Simulation summary

| Formula | Space group | System | Method | Remark | Result | observed |
|---|---|---|---|---|---|---|
| Bi1 Li3 | P63/mmc | +2.4% strain applied along the [11-20] axis | PBEsol | doubtful | mean electronic dielectric constant ε_∞ 10.18 | - |
| Mo2Se3Te | P3m1 | -0.75% uniaxial strain along [0001] | PBE+D3(BJ) | doubtful | mean electronic dielectric constant ε_∞ 15.86; zero-frequency electronic refractive index (directional average) 3.982 | - |
| O4 Si1 Zr1 | Cmmm | same cell size and shape as TiSiO4 | PBE | doubtful | mean electronic dielectric constant ε_∞ 4.506 | unstrained O4 Si1 Zr1 (phase not stated): electronic permittivity = 3.8 (from refractive index squared) |
| willemite-II Si3N4 | - | - | LDA | - | mean electronic dielectric constant ε_∞ 4.729 | Si3N4 (amorphous): electronic permittivity = 4.2 |
| CsCuO2 | Cmcm | -0.75% biaxial strain in the (001) plane | PBEsol | doubtful | mean electronic dielectric constant ε_∞ 4.099; zero-frequency electronic refractive index (directional average) 2.025 | - |
| ordered BaZr0.5Ti0.5O3 | Fm-3m | at 20 GPa | PBE | - | mean electronic dielectric constant ε_∞ 5.577; zero-frequency electronic refractive index (directional average) 2.362; n_e − n_o 0.000 | - |
| cubic HfO2 | - | at 6 GPa | PBE | - | mean electronic dielectric constant ε_∞ 5.290; zero-frequency electronic refractive index (directional average) 2.300; n_e − n_o 0.000 | HfO2 (phase not stated) at ambient pressure: electronic permittivity = 4 (refractive index squared), refractive index = 1.95 (infrared) |
| Al1 As3 Ga1 In1 | P3m1 | same cell size and shape as InGaAlP3 | PBEsol | doubtful | mean electronic dielectric constant ε_∞ 11.82; zero-frequency electronic refractive index (directional average) 3.439 | - |
| Al5 As3 Ga1 P3 | P3m1 | +2% (0001) biaxial strain, out-of-plane dimension fixed | PBEsol | doubtful | mean electronic dielectric constant ε_∞ 9.586; zero-frequency electronic refractive index (directional average) 3.096 | - |
| GaAlSeS | P3m1 | +2.4% biaxial strain in the (0001) plane, other dimensions held | PBE+D3(BJ) | doubtful | mean electronic dielectric constant ε_∞ 6.580; zero-frequency electronic refractive index (directional average) 2.565 | - |
| TiO2 | P3121 | - | LDA | - | mean electronic dielectric constant ε_∞ 3.694; zero-frequency electronic refractive index (directional average) 1.922; n_e − n_o 0.038 | TiO2 (anatase, I41/amd): refractive index = 2.554 (at 589 nm); TiO2 (phase not stated): size of the birefringence = 0.287 (single crystal); TiO2 (rutile, P42/mnm): electronic permittivity = 7.37 (weighted mean over directions) |
| ordered YSc0.5In0.5N2 | R3m | -4.5% (0001) biaxial strain, out-of-plane dimension fixed | PBEsol | doubtful | mean electronic dielectric constant ε_∞ 11.20; zero-frequency electronic refractive index (directional average) 3.347 | - |
| layered hexagonal AlN | P63/mmc | - | PBEsol | - | mean electronic dielectric constant ε_∞ 4.667; zero-frequency electronic refractive index (directional average) 2.160; n_e − n_o 0.101 | AlN (P63mc): electronic permittivity = 4.6, refractive index = 2.15 (infrared) |
| ZrHfO4 | I-4m2 | on the lattice of ZrTiO4 | PBE | - | mean electronic dielectric constant ε_∞ 4.265; zero-frequency electronic refractive index (directional average) 2.065; n_e − n_o -0.053 | - |
| ordered AlP0.25As0.75 | P-43m | +1% strain applied along the [001] axis | PBEsol | doubtful | mean electronic dielectric constant ε_∞ 9.247; zero-frequency electronic refractive index (directional average) 3.041 | - |
| Ag1 I4 Sc1 | P2/m | - | PBE+D3(BJ) | doubtful | mean electronic dielectric constant ε_∞ 6.133; zero-frequency electronic refractive index (directional average) 2.477 | - |
| Ga1 Mg1 N4 Sc1 Sn1 | Pm | (100) plane strained biaxially by +2.4% | r2SCAN | - | mean electronic dielectric constant ε_∞ 5.908 | - |
| Ga1 N2 Y1 | P3m1 | - | PBEsol | doubtful | mean electronic dielectric constant ε_∞ 7.381; zero-frequency electronic refractive index (directional average) 2.717 | - |
| ordered Mg0.5Cd0.5Te | R3m | (0001) plane strained biaxially by +1.5% | PBEsol | doubtful | mean electronic dielectric constant ε_∞ 7.099; zero-frequency electronic refractive index (directional average) 2.664 | - |
| Br2 Pb1 | P42/mnm | (001) plane strained biaxially by -0.5% | PBEsol | - | mean electronic dielectric constant ε_∞ 5.208; zero-frequency electronic refractive index (directional average) 2.282 | unstrained Br2 Pb1 (Pnma): refractive index = 2.53 (white light) |
| Ag1 I2 In1 | I4/mcm | (110) plane strained biaxially by +2% | PBEsol | doubtful | mean electronic dielectric constant ε_∞ 8.050; zero-frequency electronic refractive index (directional average) 2.837 | - |
| rock-salt AgCl | Fm-3m | started as rocksalt | r2SCAN | - | mean electronic dielectric constant ε_∞ 4.523; zero-frequency electronic refractive index (directional average) 2.127; n_e − n_o 0.000 | electronic permittivity = 4.04 (NaCl type), refractive index = 2 (infrared) |
| ordered Sc0.5Ga0.5N | R-3m | - | PBE | doubtful | mean electronic dielectric constant ε_∞ 10.06; zero-frequency electronic refractive index (directional average) 3.172 | - |
| antifluorite K2PtBr6 | - | - | PBE | doubtful | mean electronic dielectric constant ε_∞ 3.908; zero-frequency electronic refractive index (directional average) 1.977 | - |
| Nb1 O6 Rb2 V1 | Fm-3m | - | PBEsol | doubtful | mean electronic dielectric constant ε_∞ 10.82; zero-frequency electronic refractive index (directional average) 3.289 | - |
| As1 Ga3 P2 | P3m1 | - | PBEsol | doubtful | mean electronic dielectric constant ε_∞ 11.61; zero-frequency electronic refractive index (directional average) 3.408 | - |
| As1 B1 | F-43m | same cell size and shape as BP | PBEsol | - | mean electronic dielectric constant ε_∞ 9.374; zero-frequency electronic refractive index (directional average) 3.062; n_e − n_o 0.000 | unstrained As1 B1 (zincblende, F-43m): refractive index = 3.04 (at 908 nm) |
| alpha-quartz SiO2 | - | (0001) plane strained biaxially by +2.4% | PBE | - | mean electronic dielectric constant ε_∞ 2.364 | unstrained SiO2 (α-quartz, P3121): electronic permittivity = 2.4 |
| ordered W0.5Mo0.5SSe | P-6m2 | +1% (0001) biaxial strain, out-of-plane dimension fixed | PBE+D3(BJ) | doubtful | mean electronic dielectric constant ε_∞ 13.32 | - |
| rock salt BeS | - | - | PBE | - | mean electronic dielectric constant ε_∞ 9.001; zero-frequency electronic refractive index (directional average) 3.000; n_e − n_o 0.000 | - |
| I3 Pb1 Tl1 | Pm-3m | - | PBE | doubtful | mean electronic dielectric constant ε_∞ 5.998; zero-frequency electronic refractive index (directional average) 2.449 | - |
| Al2 As3 In1 | I-4m2 | - | LDA | doubtful | mean electronic dielectric constant ε_∞ 11.05 | - |